1. amorphous In-Zn oxide (In:Zn = 1:2), O atom (neighbours In at 2.07 Å (which has 5 O), In at 2.16 Å (5 O), In at 2.19 Å (6 O)), defect-free, quenched sample 6, 1 eV broadening, energy scale calibrated to ZnO's measured peak: r2SCAN with half a core hole (remark: not checked against measurements; a learned potential made the glass) O K-edge absorption cross section at the 1st of 2 peaks 1.05 Mb, peak absorption cross section at the oxygen K edge (2nd peak out of 2) 1.00 Mb
2. α-quartz SiO2(10-10) with 7.6 vicinal silanols per 100 Å², etch step (*O)2SiF2 + Cl2(g) → (*O)SiClF2 + *OCl (Cl2 breaking the Si-O back bond; once the site has reacted with 1 HF), 1.31 nm² slab model: rev-vdW-DF2//r2SCAN+rVV10 (remark: not checked against measurements) adsorption energy of the pre-reaction complex (negative if exothermic) -0.34 eV, E(product) − E(separated reactants) 1.94 eV, net energy change from non-interacting reactants to product at the preferred site among those tested 1.59 eV
3. the fcc Rh(111) / Ti-terminated C49 TiSi2(010) junction, listed from the bottom up, matched at 12:6 surface cells, strained by up to 1.8%, each crystal's close-packed rows turned from the last one's by 14°: PBEsol + Landauer transport (remark: the same calculation in r2SCAN missed its lab check on sharp joins of pure metals; an idealized interface) RA product 6.85 fΩ m², mean electron reflection probability for incidence from the lower Rh 95.1 %, mean interface reflection probability for electrons from the upper TiSi2 52.8 %, G/A (Landauer) 0.1080 ×10¹⁵ S/m²
4. sinoite (disilicon dinitride oxide), Al–P complex (AlSi–PSi), lowest-energy structure taken separately for each charge: DFT-HSE06 (remark: not checked against measurements) ε(+1/0) − E_v 0.20 eV, pressure coefficient of the (+1/0) transition level relative to the valence band maximum 13 meV/GPa, pressure coefficient of the depth of the (+1/0) charge transition level below the conduction band edge 45 meV/GPa
5. TiB2 (titanium diboride) (P6/mmm, #191), vacancy-mediated migration of Ca, substituting for Ti, as a complex with a vacant Ti site: optB86b-vdW on r2SCAN geometries (remark: not checked against measurements; may not be converged with the cell's size) vacancy–solute binding energy, positive for attraction -0.26 eV
6. hydroxyl-covered hexagonal La2O3(0001) bearing 10.0 OH groups per square nanometer, Cl atom (in Cl3Ti; bonded to Ti) of the adsorbed product of the step O-H* + TiCl4 → O-TiCl3* + HCl, adsorbate coverage of 0.83 per nm²: r2SCAN on r2SCAN+rVV10 geometries (remark: one of several forms of this termination; the surface is metastable, as it has a lower form; the product may have lower forms; a little less sure, as it converged slowly) Q_Bader of Cl (final state, incl. core-hole charge) 0.04 e, adsorbate's uptake of Bader electrons in response to core ionisation (overstates the charge transfer) 0.26
7. baddeleyite-type hafnium(IV) oxide, Al–La complex (AlHf–LaHf), charge -1, spin 1/2, about C1 symmetry, nucleus: O with 1 Al at 1.87 Å, 1 O at 2.11 Å, 1 Hf at 2.13 Å and 1 La at 2.47 Å, with the most spin: DD-PBE0 on HSE06 geometries (remark: this charge is never the stable one) ¹⁷O Fermi contact term -66.2 MHz, anisotropic part b of the ¹⁷O hyperfine interaction (A∥ = a_iso + 2b) -77.8 MHz, ¹⁷O quadrupole coupling constant -7.34 MHz, ∫(ρ↑ − ρ↓) dV over the atom's Voronoi cell 0.479 electrons
8. SiC (carborundum) (F-43m, #216), (100) biaxial tension, equal in-plane strains, zero out-of-plane normal stress: DFT-r2SCAN stored elastic energy when biaxially strained by 24% 1099.6 meV/atom, stored elastic energy when biaxially strained by 26% 1241.7 meV/atom, stored elastic energy when biaxially strained by 28% 1384.5 meV/atom, stored elastic energy when biaxially strained by 30% 1525.7 meV/atom, stored elastic energy when biaxially strained by 32% 1647.8 meV/atom
9. bare wurtzite ZnO(10-10), Cl atom (bonded to 2 Zn of the surface) of reacted MoO2Cl2 (split into ClMoO2 (on O and Zn) and Cl (on Zn)), coverage 0.75 per nm²: HSE06 ΔSCF on r2SCAN+rVV10 geometries (remark: its lab check passed, but had no case like this; other products may be lower) binding energy E_b of the chlorine 2p3/2 level with respect to the vacuum level of the surface without adsorbates (calibrated to one measured line) 203.61 eV
10. amorphous indium gallium oxide with an atomic In:Ga ratio of 2:1, O atom (bonded to 3 In and 1 Ga; 3.48 Å from the defect) at interstitial H (charge +1; as a hydroxyl; nearest metals In at 2.5 Å, In at 2.7 Å, Ga at 2.7 Å, In at 2.7 Å and In at 2.9 Å): LAK on r2SCAN geometries (remark: such values missed their lab check; a learned potential made the glass) ¹⁷O quadrupole coupling C_Q (eQV_zz/h) 2.31 MHz
11. vitreous Na2Si2O5, one H2 molecule, at one cell's bottleneck, in a ring of 2 Na, 3 Si and 5 O atoms, centred 1.74 Å from the nearest atom of the undisturbed glass, closest contact H to O 2.01 Å: transition-state theory on r2SCAN+rVV10 (remark: not checked against measurements; a learned potential made the glass; bonds of the glass change; uncertain by an order of magnitude or more; a real film may be far more permeable) log10 P at 25 °C for that cell (dilute-gas permeability P in mol/(m·s·Pa)) -25.5, log10 P at 200 °C for that cell (dilute-gas permeability P in mol/(m·s·Pa)) -21.0, log10 P at 400 °C for that cell (dilute-gas permeability P in mol/(m·s·Pa)) -18.8
12. α-Al2O3(0001) (hydroxylated, bridging OH: 15.3 nm⁻²), band of the antisymmetric Ru-C stretch of C bonded to O and Ru (mixed with the skeletal bend at Ru bonded to six C and O; one mode per cell) at the reacting site after the step Ru(chd)(CO)3 → Ru(chd)(CO)2* + CO (chd = 1,3-cyclohexadiene), A_cell = 1.4 nm²: DFT-PBEsol (remark: not checked against measurements; the product may have lower forms) IR intensity per cell with the field normal to the surface 11 km/mol
13. unfunctionalized AlN(10-10), ordered monolayer of the thiol C4H10S (R-SH → RS* + H*, R = butyl, H* on a surface anion), packing density 2.59 molecules/nm², 2 per supercell: rev-vdW-DF2 count of tail torsion angles in the gauche state 0 per cell, average number of molecule–surface bonds 2 per molecule, average S–Al bond length (molecule–surface) 2.47 Å
14. isolated V adatom on Cl-terminated Si(100)-(2×1) (one Cl per dimer atom): rev-vdW-DF2 (remark: the same calculation in r2SCAN+rVV10 missed its lab check on barriers; the adatom is metastable, as it's lower once it enters or rearranges the surface; it may sink or react before it hops) ΔE_hop, easy direction 0.828 eV
15. amorphous oxide with a metal composition of In:Ga:Zn = 1:1:2, Zn atom (bonded to 5 O; to 4 O without the defect; 1.85 Å from the defect) at an O vacancy (charge +2; the missing O was bonded to 2 In and 2 Zn; nearest metals Zn at 1.8 Å, In at 2.3 Å, In at 2.3 Å, Zn at 2.8 Å and Ga at 3.3 Å): HSE06 on r2SCAN geometries (remark: such values missed their lab check; a learned potential made the glass) ⁶⁷Zn C_Q -18.2 MHz
16. gaseous YH(tBu)2, name: bis(tert-butyl)hydridoyttrium: PBE0-D3(BJ)//ωB97X-D3(BJ) (remark: not checked against measurements) vertical ionization energy 7.01 eV, AIE (cation rearranges) 6.33 eV, EA_ad (rearranged anion structure) 0.67 eV, vertical detachment energy of the rearranged anion 0.84 eV
17. InAlP2 (P-4m2), Sr on Al's site: DFT-HSE06 nearest-neighbor Sr-P distance (charge state 0) 2.83 Å, magnitude of the Sr displacement from its lattice site for defect charge 0 0.43 Å, nearest-neighbor Sr-P distance (charge state -1) 2.81 Å, magnitude of the Sr displacement from its lattice site for defect charge -1 0.04 Å
18. amorphous oxide with a metal composition of In:Ga:Zn = 3:2:1, O atom (bonded to 1 In and 2 Zn; 3.24 Å from the defect) at an O vacancy (charge +2; the missing O was bonded to 1 In, 1 Ga and 2 Zn; nearest metals Ga at 2.3 Å, Zn at 2.3 Å, Zn at 2.5 Å, In at 2.6 Å and Zn at 3.1 Å): DFT-r2SCAN (remark: not checked against measurements; a learned potential made the glass; without the cell's charged background, about 0.2 eV higher per unit of positive charge; with the core hole its sign may differ) initial-state O 1s core-level binding energy shift relative to the O average in the defect-free film 0.04 eV, ΔE_B(O 1s, initial state) with respect to the same site in the defect-free cell 0.33 eV
19. half-cell reaction [CeF3(H2O)5]⁺(aq) + e⁻ ⇌ [CeF3(H2O)4](aq) + H2O in water: PBE0-D3(BJ)/SMD//B3LYP-D4 with no outer waters and a literature proton hydration energy (remark: the same calculation in ωB97M-V/SMD missed its lab check; the method's mean absolute error on like measurements is 0.38 V) standard reduction potential vs. SHE 1.03 V
20. wurtzite gallium mononitride (P6_3mc, #186), Hg substituting for Ga (HgGa), charge state -1: PBEsol (partly with r2SCAN force constants) + T-matrix (remark: not checked against measurements; the defect's scattering is probably a little low; a charged defect's resonance can depend on the cell's size; from a small supercell, whose images affect the defect strongly) lowest phonon scattering resonance frequency (sharp or broad) from phase-shift analysis 2.0 THz
21. SiHCl2 adsorbed on Si-terminated TaSi2(10-12) precovered with 7.9 CH3O per nm², 1.53 nm² cell: rev-vdW-DF2 (remark: the surface itself rearranges; the layer rearranges into a lower form than its reference; the layer has a lower arrangement that the search missed; the search may have missed a lower arrangement of the layer; may include a further rebuilding of the surface) minimum bond length from adsorbed-species silicon to surface tantalum 2.62 Å, shortest adsorbate-surface Si-Si bond length 2.69 Å, minimum bond length from adsorbed-species hydrogen to surface tantalum 1.83 Å, d_Cl–Si of the adsorbed species 2.18 Å, d_Si–H of the adsorbed species 1.79 Å
22. SiO2/4H-SiC structure (polar faces) after nitridation, added F atom (bonded to 1 C at 1.43 Å; 0.5 Å into the amorphous SiO2 from the interface at the C face (000-1) of 4H-SiC) at a C dangling bond (backed by three Si) with added F (charge 0; 0.2 Å into the 4H-SiC from the interface at the C face (000-1) of 4H-SiC) in a stack: PBEsol ΔSCF on HSE06 geometries (remark: atoms' shifts narrowly missed their lab check; one small model of the interface) F 1s BE (vs. 4H-SiC VBM, calibrated to one measured line) 685.00 eV
23. In2O3(111) (bixbyite, hydroxylated, bridging OH: 3.4 nm⁻²), C atom (in C2H6InO; bonded to 3 H and O) of the adsorbed product of the step O-InMe2* + H2O2 → O-InMe(OMe)* + H2O (earlier: InMe3 binds at O-H and loses Me as CH4), adsorbate coverage of 0.56 per nm²: r2SCAN ΔSCF on r2SCAN+rVV10 geometries (remark: not checked against measurements; the product may have lower forms) C 1s XPS chemical shift vs. gas-phase In(CH3)3 (C bonded to 3 H and In) 1.14 eV, initial-state C 1s binding energy shift vs. C bonded to 3 H and In in gas-phase InMe3 1.31 eV, ΔBE_FS(C 1s) vs. C bonded to 3 H and In in gas-phase In(CH3)3 -0.17 eV
24. polar orthorhombic (Pca21) HfO2 with Y on 6.25% of the cation sites and compensating vacancies on 1.56% of the O sites, (001) film at -1% biaxial strain, one quasi-random Hf30Y2O63 cell, uniform polarization reversal with the polar and spacer layers swapping roles: r2SCAN+rVV10 (remark: not checked against measurements) ferroelectric switching energy barrier 69.1 meV per formula unit, E_reversed − E_initial (dopants fixed in place) 20.1 meV per formula unit, spontaneous polarization P_s (half the switched charge along c) 52.4 μC/cm²